First-principles data

Within PBEsol ΔSCF on HSE06 geometries, a Hf atom (bonded to 5 O at 1.94 to 2.15 Å; 2.2 Å from the defect's centre; 0.8 Å into the amorphous HfO2 from the interface) at an O vacancy (charge +1; spin moment 1 μB; 2.7 Å into the amorphous HfO2 from the interface) in a stack of amorphous HfO₂ on an amorphous SiO₂ substrate (remark: atoms' shifts narrowly missed their lab check; one small model of the interface; includes a wider rearrangement of the stack; includes a move of the unpaired electrons, which photoemission may not show; the frozen core made Hf's shifts 21% too large in test molecules) is found to have a total minus initial-state Hf 4f BE shift, both measured from the mean line inside the amorphous HfO₂ with the defect absent of -0.27 eV.